{"formula": "BiCO3F", "sg": "P-62m, hexagonal", "xc": "r2SCAN+SOC", "valence spin splitting [meV]": 0.00, "conduction spin splitting [meV]": 0.00}